We ran r2SCAN meta-GGA on Na₄WO₅ (P-1) and found that its elastic tensor component C24 is 12.0 GPa, its elastic tensor component C25 is -0.7 GPa, its elastic tensor component C26 is 5.2 GPa, its elastic tensor component C34 is -5.8 GPa, its elastic tensor component C35 is 8.9 GPa and its elastic tensor component C36 is 6.5 GPa. We ran r2SCAN+rVV10 on orthorhombic CsAgCl₂ and found that its elastic tensor component C11 is 31.7 GPa, its elastic tensor component C12 is 22.9 GPa, its elastic tensor component C13 is 18.8 GPa, its elastic tensor component C22 is 43.6 GPa, its elastic tensor component C23 is 16.8 GPa and its elastic tensor component C33 is 40.1 GPa. When delta-holmium(III) sulfide is calculated with r2SCAN meta-GGA, the elastic tensor component C44 is 41.6 GPa, the elastic tensor component C55 is 37.0 GPa, the elastic tensor component C66 is 26.0 GPa, the elastic tensor component C15 is -0.3 GPa, the elastic tensor component C25 is -0.7 GPa and the elastic tensor component C35 is 1.3 GPa. We ran r2SCAN+rVV10 on C₂₂H₂₂MnN₈O₆S₂ (P-1) and found that its elastic tensor component C44 is 9.5 GPa, its elastic tensor component C55 is 6.9 GPa, its elastic tensor component C66 is 5.4 GPa, its elastic tensor component C14 is 0.8 GPa, its elastic tensor component C15 is 6.1 GPa and its elastic tensor component C16 is -1.8 GPa.